DFT results

RbMgBiCl₆ (P312), at 4.5 GPa / MACE-MPA-0 (machine-learned potential) / atomic volume: 27.4 Å³ per atom
La₄PtO₈ (Cmmm) / r2SCAN+D3(BJ)-ATM (remark: doubtful) / m_h* (harmonic average over directions): 8.947 m0
AgAuCu3In (P-3m1), P-3m1 order with 100% unlike pairs / r2SCAN+D3(BJ)-ATM+SOC / atomic volume: 14.8 Å³ per atom
NbSnPtTe6 (R3), -1% biaxial strain in the (0001) plane / v2-sregTM / near-Fermi-level density of states (DOS, window half-width ≈ 0.2 eV): 0.509 states/eV per atom
AuSn₂Bi (P2₁/m) / PBEsol / atomic volume: 24.9 Å³ per atom
LaCu2Si (Cmcm) / PBEsol / near-Fermi-level density of states (DOS, window half-width ≈ 0.2 eV): 0.555 states/eV per atom
CoAu₂In (Pmmm) / HSE06 / calculated VBM–CBM gap: 0.00 eV
β-V₂O₅, +3% uniaxial strain along [010], other dimensions held / HSE06+D3(BJ) / calculated VBM–CBM gap: 2.70 eV [experimental value: unstrained V2O5 (Pmmn): band gap 2.1 eV]